We ran DFT-r2SCAN on a defect pair of N incorporated on the S sublattice and Ta incorporated on the Mo sublattice (N_S–Ta_Mo) in molybdenite (MoS2) (space group P63/mmc, no. 194) and found that its transition level ε(0/-) measured from the VBM is 0.16 eV and its transition level ε(-/2-) measured from the VBM is 0.60 eV.
When a Si-site vacancy (V_Si) in BaSi7P10 (space group P1, no. 1) (position 1a, x/a = 0.49, y/b = 0.64, z/c = 0.52) is calculated with r2SCAN with HSE06 band edges (remark: further charges may be stable), the transition level ε(2+/0) measured from the VBM is 0.12 eV, the transition level ε(2+/0) measured down from the CBM is 1.26 eV, the transition level ε(0/2-) measured from the VBM is 1.11 eV and the transition level ε(0/2-) measured down from the CBM is 0.27 eV.
When a defect pair of Cl incorporated on the O sublattice and Cl incorporated on the O sublattice (Cl_O–Cl_O) in alpha-Al2O3 (space group R-3c, no. 167) is calculated with DFT-r2SCAN (remark: at or just beyond a band edge in HSE06), the transition level ε(0/-) measured from the VBM is 7.48 eV.
We ran DD-RSH-CAM on C incorporated on the As sublattice (C_As) in Ba13Sn8Si6As22 (space group I-42m, no. 121) (on the 8g position, fractional coordinates 0.19, 0, 0.5) (remark: further charges may be stable) and found that its transition level ε(0/-) measured from the VBM is 0.23 eV and its transition level ε(0/-) measured down from the CBM is 0.95 eV.
When Li incorporated on the Cd sublattice (Li_Cd) in Cd2SnSiAs4 (space group I-4, no. 82) (2c site (0, 0.5, 0.25)) is calculated with DD-RSH-CAM, the transition level ε(0/-) measured from the VBM is 0.02 eV and the transition level ε(0/-) measured down from the CBM is 0.97 eV.
When Gd incorporated on the Ag sublattice (Gd_Ag) in K3Ag3As2 (space group R-3m, no. 166) is calculated with r2SCAN+rVV10 with HSE06 band edges (remark: 4f levels left out), the transition level ε(2+/+) measured from the VBM is 0.32 eV, the transition level ε(2+/+) measured down from the CBM is 1.31 eV, the transition level ε(+/0) measured from the VBM is 1.14 eV and the transition level ε(+/0) measured down from the CBM is 0.50 eV.
When a F-site vacancy (V_F) in CaMg(AsO4)F (space group C2/c, no. 15) is calculated with r2SCAN with HSE06 band edges, the transition level ε(+/-) measured from the VBM is 4.11 eV and the transition level ε(+/-) measured down from the CBM is 2.20 eV.
When an O-site vacancy (V_O) in perovskite LaYO3 (8d site (0.19, 0.57, 0.69)) is calculated with DD-RSH-CAM (remark: further charges may be stable), the transition level ε(2+/+) measured from the VBM is 4.10 eV, the transition level ε(2+/+) measured down from the CBM is 3.53 eV, the transition level ε(+/0) measured from the VBM is 5.09 eV, the transition level ε(+/0) measured down from the CBM is 2.54 eV, the transition level ε(0/-) measured from the VBM is 6.19 eV and the transition level ε(0/-) measured down from the CBM is 1.44 eV.